MgNa2S3SeZr (Pm) | r2SCAN meta-GGA | calculated VBM–CBM gap: 1.2 eV